Simulation summary

With r2SCAN, we obtain for a neutral Te-on-Zn antisite (next to 1 S and 3 Te) in Zn4STe3 (space group Amm2) (32-atom cell) a theoretical largest spacing between adjacent energy levels near the Fermi level of 0.826 eV and a theoretical gap between the highest occupied and lowest unoccupied levels of 0.826 eV.

With HSE06, we obtain for a (110) slab of MoPt4 (space group I4/mmm) (3.9 Å thin film) (remark: doubtful: it includes the strain energy of another functional's geometry) a surface energy γ of 2.3 J m-2.